[r2SCAN on r2SCAN+rVV10 geometries] am-SiO2 with a surface OH concentration of 4.1 per nm², surface O atom (bonded to 2 Si, and to Zr of the adsorbate; 1.2 Å below the adsorbate-free surface's top heavy atom; one of 2 alike) beside intact adsorbed Zr(NMe2)4, areal coverage of 0.69 per square nanometer (remark: one small patch, and a learned potential made the glass; the surface is metastable, as it has a lower form; at best metastable, as a reacted form is lower): O Bader charge (ground state) = -1.60 e, net Bader charge of the core-ionized oxygen atom, core-hole charge included = -0.92 e, spread of the O 1s initial-state shifts across like atoms (highest minus lowest) = 0.09 eV